Computed values

Q: What does r2SCAN meta-GGA give for NaHg3F8 [#221]?
A: The magnetic moment is 0.08 μB/atom.

Task: estimate the r²SCAN+U+rVV10 result for CoS2O6F2 [P-3].
Answer: magnetic moment 0.27 μB/atom

Task: estimate the r2SCAN meta-GGA result for Sr3PdGa2 [#62].
Answer: magnetic moment 0.04 μB/atom

Q: What does r2SCAN meta-GGA give for CrRh [C2/m]?
A: The magnetic moment is 0.00 μB/atom.

Q: What does r²SCAN+U give for TlNi2SbO6 [#146]?
A: The magnetic moment is 0.00 μB/atom.

Q: What does r2SCAN meta-GGA give for Sc4NiAl [F-43m]?
A: The magnetic moment is 0.12 μB/atom.

Task: estimate the r2SCAN meta-GGA result for Ta4Co5 [#139].
Answer: magnetic moment 0.47 μB/atom

Task: estimate the r2SCAN meta-GGA result for Ba2LaF8 [I4/mmm].
Answer: magnetic moment 0.09 μB/atom

Q: What does r2SCAN meta-GGA give for Ca2MgTaO6 [P21/c]?
A: The magnetic moment is 0.10 μB/atom.

Task: estimate the r²SCAN+U result for Zn2VO4 [#74].
Answer: magnetic moment 0.00 μB/atom

Task: estimate the r2SCAN meta-GGA result for Mn2NiSi [F-43m].
Answer: magnetic moment 0.18 μB/atom

Q: What does r2SCAN meta-GGA give for Co2RuGa3 [P4/mmm]?
A: The magnetic moment is 0.00 μB/atom.

Task: estimate the r²SCAN+rVV10 result for niobium ditelluride [#194].
Answer: magnetic moment 0.00 μB/atom

Task: estimate the r2SCAN meta-GGA result for BaLaNi10 [#47].
Answer: magnetic moment 0.35 μB/atom

Q: What does r2SCAN meta-GGA give for Sr2YCu3O6 [#123]?
A: The magnetic moment is 0.00 μB/atom.

Q: What does r2SCAN meta-GGA give for Ba4In3Al [Pmm2]?
A: The magnetic moment is 0.00 μB/atom.